compound & system & functional & remark & result \\
\hline
free-standing HfO2 slab (parent phase: polar orthorhombic Pca21, orientation: (001), cation layers: 6) & c is the polar axis, NH on O sites at 2 per 26 Å² on each surface, faces assigned from the as-cleaved polarization & r2SCAN+rVV10 & not checked against measurements; the film left that phase as it relaxed, and what it became depends on the search; sensitive to the arrangement of H; the k-mesh can miss a band edge & IP of the P+ surface 4.95 eV; ionisation potential at the negatively polarised face 4.95 eV; Eea (positively polarised face) 1.35 eV; χ (P⁻ surface) 1.35 eV; calculated bandgap energy (counting any surface states) 3.60 eV \\
free-standing Hf0.5Zr0.5O2 slab (parent phase: polar orthorhombic Pca21, orientation: (101), cation layers: 8) & polar axis along c, alternating Hf and Zr planes, 3 H2O adsorbed on each surface and 1 H⁺ transferred from the positive to the negative surface per 37 Å² cell & r2SCAN+rVV10 & the same calculation in HSE06 missed its lab check; some molecules are loosely bound and turn easily; sensitive to the arrangement of H; the k-mesh can miss a band edge & ionization energy (IE) from the bulk VBM at the face with positive polarization charge 5.52 eV; ionization energy from the bulk VBM at the negative polar surface 5.93 eV \\
free-standing ZrO2 slab (parent phase: polar orthorhombic Pca21, orientation: (011), cation layers: 8) & polar axis [001], (1×2) surface cell of 76 Å² with 1 × (OH⁻ adsorbed on the P+ surface, H⁺ on the P− surface) & one-shot HSE06 on r2SCAN+rVV10 orbitals and geometries & this method missed its lab check; sensitive to the arrangement of H; the k-mesh can miss a band edge & ionization energy (IE) from the bulk VBM at the face with positive polarization charge 7.38 eV; ionization energy from the bulk VBM at the negative polar surface 7.48 eV \\
freestanding anatase (I41/amd) TiO2 (100) slab with 8 cation layers & double-sided adsorption, 4 HF per side per (2×1) cell of 72 Å² & r2SCAN+rVV10 & not checked against measurements; sensitive to the arrangement of H; the k-mesh can miss a band edge & E_vac − E_VBM averaged over both surfaces 8.03 eV; depth of the conduction band minimum below the vacuum level, averaged over both faces 5.26 eV; calculated bandgap energy (counting any surface states) 2.77 eV \\
wurtzite AlN (0001) slab model (space group P63mc, 2 cation layers, no substrate) & (2×2) surface cell of 33 Å², F⁻ added to the positive face and H⁺ to the negative face, 3 of each & r2SCAN+rVV10 & not checked against measurements; sensitive to the arrangement of H; the k-mesh can miss a band edge & IP of the P+ surface 8.71 eV; ionisation potential at the negatively polarised face 4.30 eV; Eea (positively polarised face) 5.29 eV; χ (P⁻ surface) 0.88 eV; calculated bandgap energy (counting any surface states) 3.42 eV \\